Simulation summary

| crystal | case | method | remark | principal ⁹¹Zr hyperfine value (smallest in size) [MHz] | principal ⁹¹Zr hyperfine value (middle in size) [MHz] | principal ⁹¹Zr hyperfine value (largest in size) [MHz] |
|---|---|---|---|---|---|---|
| m-ZrO<sub>2</sub> | F–Ga defect pair (F<sub>O</sub>–Ga<sub>Zr</sub>), charge -1, spin 1/2, on the O site with 3 Zr at a mean 2.09 Å, about C1 symmetry, nucleus: Zr with 7 O at 2.03 to 2.30 Å, 3.44 Å from the atom with the most spin | HSE06 | this charge is never the stable one; the isotropic part is numerically unsure by about 3 MHz; the isotropic part lacks core polarization | 3.93 | 4.68 | 5.75 |